First-principles data

ordered Tc$_2$FeGe$_{0.5}$Si$_{0.5}$ in R-3m by GGA-PBE → density ρ 9.42 g/cm³, ΔE vs. competing phases 18 meV/atom, cohesive energy per atom 5.89 eV atom⁻¹, DOS at the Fermi level 0.67 per eV per atom
ScInF6 in Fm-3m by r²SCAN (remark: without LO-TO splitting) → highest optical phonon frequency at Γ 645 cm^-1
CaMgGe$_2$O$_6$ in R3 by r²SCAN → electron effective mass m* 0.38 m0
L12 FePd$_3$ in Pm-3m by r2SCAN, from the Fermi surface → average unscreened plasma frequency 5.62 eV
Hg$_4$Sc$_2$O$_5$ in C2/m by r²SCAN → density ρ 8.86 g/cm³, cohesive energy per atom 4.03 eV atom⁻¹
BiPoF in R-3m by vdW-DF-cx → formation enthalpy -1.07 eV atom⁻¹
LiScO$_2$ in Fd-3m by r²SCAN → average volume per atom 10.2 Å³ per atom
TlSbS$_2$ in Pm by rev-vdW-DF2 → density ρ 5.96 g/cm³, ΔE vs. competing phases 34 meV/atom; vs expt.: TlSbS2 (weissbergite, P-1): density 6.1 g/cm³ (X-ray)
TaNbCCl$_2$ in P3m1 by r2SCAN+rVV10 → formation enthalpy -1.20 eV atom⁻¹
ordered Rb$_{0.5}$Li$_{0.5}$F in I-42d by evGW0 from r2SCAN → minimum direct band gap (evGW0) 11.62 eV
Ba$_4$Pd$_5$Si$_3$ in R3 by r²SCAN → √⟨v_F²⟩ 2.67 10⁵ m/s
BaYInTe$_3$ in C2/m by GGA-PBE → formation enthalpy -1.24 eV atom⁻¹
CaHgSn$_2$O$_6$ in Pmn2$_1$ by r²SCAN → B$_0$ 173 GPa
Ca$_5$Sb$_3$H in Pnma by HSE06 → calculated smallest direct band-gap energy E$_g$,dir 1.80 eV, density ρ 3.78 g/cm³, ΔE vs. competing phases -64 meV/atom
Y$_3$InO in Pm-3m by GGA-PBEsol → electrical resistivity due to phonon scattering at 300 K along the least resistive direction 23.75 μΩ cm, ρ$_{max}$/ρ$_{min}$ over crystal directions 1.00, resistivity due to phonon scattering at 77 K, calculated with Ziman's formula 3.30 μΩ cm, relative temperature coefficient of the electron-phonon resistivity, d(ln ρ)/dT, at 300 K 0.38 % per K, Drude relaxation time at 300 K 13.5 fs, DFT-PBEsol intraband plasma frequency 3.90 eV
WOBr3 in C2/m by derived from perturbation theory for the dielectric response (r2SCAN) → greatest of the three principal refractive indices 2.83, maximum principal value of the tungsten Born effective charge tensor 11.75 e